Calculated properties

compound & space group & case & method & result \\
\hline
Zr₃GeO₈ & I4̄2m & (110)-plane biaxial strain: +2%, cell clamped out of plane & r²SCAN & total energy per atom referenced to zero strain 12.48 meV/atom; average in-plane stress (σ_xx + σ_yy)/2 (tensile > 0) 8.609 GPa \\
MoSTe & Cm & +3% strain applied along the [010] axis & PET-OMat-S+D3(BJ) (machine-learned potential) & total energy per atom referenced to zero strain 8.501 meV/atom; axial stress under uniaxial loading (tensile positive) 4.141 GPa \\
SnZnS₂ & R3m & biaxially strained by -0.75% in the (0001) plane & DFT-LDA & total energy per atom referenced to zero strain 1.146 meV/atom; average in-plane stress (σ_xx + σ_yy)/2 (tensile > 0) -0.928 GPa \\
beta-silicon nitride & - & -2.25% strain applied along the [112̄0] axis & MS1 & total energy per atom referenced to zero strain 5.883 meV/atom; axial stress under uniaxial loading (tensile positive) -7.433 GPa \\